DFT results

tetragonal CaLaPt (space group P4/mmm) | DFT-r2SCAN | EFG tensor eigenvalue V_zz for Pt -27.9 ×10²¹ V/m² | electric field gradient asymmetry η at the platinum nucleus 0.00